First-principles data

monoclinic S4I (P2_1) by r2SCAN+D4 → formation energy 0.02 eV per atom
HfNb2B4 (Immm) by r2SCAN → formation energy -0.93 eV per atom
rhombohedral Li4CaEuPb2 (R-3m) by r2SCAN+rVV10 → formation energy -0.51 eV per atom
hexagonal VMo3H4 (P6_3/mmc) by r2SCAN → formation energy -0.02 eV per atom